Compound & System & Method & Remark & Result \\
\hline
Ge-capped Si(001)-(2×1) surface, otherwise clean & reaction AsH* → As* + H* (decomposition of an adsorbed fragment; the group's H moves to a surface Ge atom that is two bonds from its site) bridging the two atoms of one dimer (Ge and Ge), 2.36 nm² surface cell & r2SCAN+rVV10 & the path was followed in a higher electronic state & product-state change in the outward cell dipole, referenced to the surface before the step -0.02 e Å \\
baddeleyite-type hafnium oxide & Sr_Hf–Zr_Hf complex, charge -1, spin 1/2, about C1 symmetry, nucleus: Sr with 7 O at 2.28 to 2.48 Å, part of the defect, 2.37 Å from the atom with the most spin & HSE & the isotropic part lacks core polarization & smallest-magnitude principal value of the ⁸⁷Sr hyperfine tensor -11.5 MHz; strontium-87 hyperfine tensor eigenvalue with the middle absolute value -11.6 MHz; ⁸⁷Sr A-tensor principal value A_3 (ordered by increasing magnitude) -28.3 MHz \\